compound  symmetry  functional  result
KAl₃P₂S₂  P4̄m2  r2SCANh  volume 23.5 Å³ per atom
CsMgAlF₆  Imma  hybrid DFT (HSE06)  calculated E_g 9.34 eV